compound	case	theory	remark	Bader charge on Hf [e]	net Bader charge of all ligands [e]	outward displacement Δz of the hafnium atom [Å]	shortest hafnium–surface bond length [Å]	number of bonds still linking the Hf atom to the surface
chlorinated monoclinic HfO2(-111), with 9.2 Cl per nm²	top Hf atom (originally bonded to 4 O and 3 Cl) carrying 2 H (the surface has 2 Cl fewer), 1.31 nm² cell	r2SCAN+rVV10	includes the strain of a crowded layer	2.43	-1.11	1.50	2.01	5